PtCuAgZn (space group P4mm) | DFT-r2SCAN | basal-plane ρλ 10.36 10⁻¹⁶ Ω m² | ρ × λ parallel to the c axis 10.45 10⁻¹⁶ Ω m²
Cu<sub>2</sub>HgGeSe<sub>2</sub>Te<sub>2</sub> (space group Fmm2) | PET-OMAD-S (machine-learned potential) | Hill shear modulus 18.62 GPa | Hill-averaged Young's modulus 50.29 GPa | Poisson's ratio (Hill) 0.351 | longitudinal wave velocity of the polycrystalline aggregate 3.488 km/s | aggregate shear-wave velocity V<sub>S</sub> 1.673 km/s | θ<sub>D</sub> from the mean sound velocity 190.6 K